HSE06 on r2SCAN geometries gives an O atom (bonded to 2 Ga and 2 Zn; 3.45 Å from the defect) at interstitial H (charge -1; as a hydroxyl; nearest metals Ga at 2.6 Å, Ga at 2.6 Å, Zn at 3.1 Å, Zn at 3.1 Å and Zn at 3.2 Å) in amorphous InGaZnO4 (cooled at 3 K/ps) (remark: such values missed their lab check; a learned potential made the glass; metals trap two of the electrons, and in HSE06 such forms are almost never as stable as charge +1; includes a lasting rearrangement of the glass) a C_Q(¹⁷O) of 2.93 MHz.